With HSE06 hybrid DFT, we obtain for trigonal SnVSe2Te2 [P3m1, No. 156] a magnetization M of 0.18 μB per atom.
Calculations on tetragonal Cs2MoF5 [P4/mmm, No. 123] (+1.5% biaxial strain in the (001) plane, other dimensions held) with HSE06 hybrid DFT (remark: not the ground state) yield a magnetization M of 0.38 μB per atom.